amorphous GaZnO_x (Ga/Zn = 5/1), O atom (bonded to 3 Ga; 3.15 Å from the defect) at interstitial H (charge +1; as a hydroxyl; nearest metals Ga at 2.4 Å, Ga at 2.4 Å, Ga at 2.8 Å, Ga at 3.0 Å and Ga at 3.1 Å) / r2SCAN (remark: such values missed their lab check; a learned potential made the glass) / ¹⁷O NMR quadrupolar coupling parameter C_Q: 4.76 MHz / asymmetry parameter of the nuclear quadrupole interaction: 0.52
In-Ga-Zn oxide (amorphous, 3:2:1 metal atomic ratio), O atom (bonded to 2 In and 2 Ga; 4.00 Å from the defect) at an O vacancy with one H 6.8 Å away (charge +1; as H on metal; the missing O was bonded to 2 In, 1 Ga and 1 Zn; the metals nearest to the vacant site are Zn at 1.9 Å, In at 1.9 Å, Ga at 2.3 Å, In at 2.5 Å and In at 3.4 Å) / HSE06 on r2SCAN geometries (remark: such values missed their lab check; a learned potential made the glass; includes a lasting rearrangement of the glass) / ¹⁷O NMR quadrupolar coupling parameter C_Q: -3.55 MHz
amorphous In-Ga-Zn oxide (In:Ga:Zn = 1:4:1), O atom (bonded to 2 In and 1 Ga; to 2 In, 1 Ga and 1 Zn without the defect; 3.21 Å from the defect) at an O vacancy (charge +2; the missing O was bonded to 2 Ga and 1 Zn; nearest metals Ga at 2.2 Å, Zn at 2.5 Å, Ga at 2.9 Å, Ga at 3.0 Å and Ga at 3.2 Å) / r2SCAN (remark: such values missed their lab check; a learned potential made the glass; includes a lasting rearrangement of the glass) / ¹⁷O NMR quadrupolar coupling parameter C_Q: 3.78 MHz / asymmetry parameter of the nuclear quadrupole interaction: 0.41
amorphous InZnO_x (In/Zn = 1/5), O atom (bonded to 4 Zn at 1.93 to 2.20 Å), defect-free quenched configuration #3 / r2SCAN (remark: such values missed their lab check; a learned potential made the glass) / ¹⁷O NMR quadrupolar coupling parameter C_Q: 4.12 MHz / asymmetry parameter of the nuclear quadrupole interaction: 0.37
amorphous GaZnO_x (Ga/Zn = 1/1), O atom (bonded to 2 Ga and 1 Zn; 2.88 Å from the defect) at an O vacancy holding one H (charge +1; as H on metal; the missing O was bonded to 2 Ga and 1 Zn; nearest metals Zn at 1.9 Å, Ga at 2.0 Å, Ga at 3.1 Å, Zn at 3.3 Å and Zn at 3.5 Å) / LAK on r2SCAN geometries (remark: such values missed their lab check; a learned potential made the glass; the sign means little, as η is near 1) / ¹⁷O NMR quadrupolar coupling parameter C_Q: -3.11 MHz
amorphous InGaO_x (In/Ga = 1/5), O atom (bonded to 1 In and 2 Ga at 1.91 to 2.14 Å), defect-free quenched configuration #8 / HSE06 on r2SCAN geometries (remark: such values missed their lab check; a learned potential made the glass) / ¹⁷O NMR quadrupolar coupling parameter C_Q: 6.22 MHz
In-Ga-Zn oxide (amorphous, 1:2:1 metal atomic ratio), O atom (bonded to 1 In, 1 Ga and 1 Zn; 2.76 Å from the defect) at an O vacancy with two H 2.2 and 4.7 Å away (charge +2; as one H on metal and a hydroxyl; the missing O was bonded to 2 In, 1 Ga and 1 Zn; the metals nearest to the vacant site are Zn at 2.0 Å, Ga at 2.1 Å, In at 2.5 Å, In at 2.9 Å and Ga at 3.2 Å) / LAK on r2SCAN geometries (remark: such values missed their lab check; a learned potential made the glass) / ¹⁷O NMR quadrupolar coupling parameter C_Q: 3.99 MHz
amorphous InZnO_x (In/Zn = 1/1), O atom (bonded to 2 In and 2 Zn; 3.56 Å from the defect) at an O vacancy holding two H (charge 0; as two H on metals; the missing O was bonded to 3 In and 1 Zn; nearest metals Zn at 1.9 Å, In at 2.1 Å, In at 2.2 Å, In at 2.8 Å and In at 3.0 Å) / HSE06 on r2SCAN geometries (remark: such values missed their lab check; a learned potential made the glass) / ¹⁷O NMR quadrupolar coupling parameter C_Q: 2.23 MHz
amorphous InGaO_x (In/Ga = 2/1), O atom (bonded to 2 In and 1 Ga at 1.87 to 2.13 Å), defect-free quenched configuration #6 / HSE06 on r2SCAN geometries (remark: such values missed their lab check; a learned potential made the glass) / ¹⁷O NMR quadrupolar coupling parameter C_Q: 5.17 MHz
In-Ga-Zn oxide (amorphous, 10:1:1 metal atomic ratio), O atom (bonded to 3 In and 1 Ga; 2.98 Å from the defect) at an O vacancy (charge +2; the missing O was bonded to 4 In; nearest metals In at 2.2 Å, In at 2.4 Å, In at 2.7 Å, In at 2.8 Å and In at 3.5 Å) / LAK on r2SCAN geometries (remark: such values missed their lab check; a learned potential made the glass) / ¹⁷O NMR quadrupolar coupling parameter C_Q: -2.49 MHz